r²SCAN run on GdCmZr2O7 (space group Imma, no. 74), Mössbauer signal from 155Gd nuclei finished: Gd Mössbauer isomer shift with respect to a source in SmPd3 = 0.63 mm/s, electric quadrupole interaction parameter eQV_zz for gadolinium = -9.85 mm/s, main component Vzz of the EFG tensor at Gd = -22.4 ×10²¹ V/m², gadolinium electric field gradient (EFG) asymmetry parameter = 0.05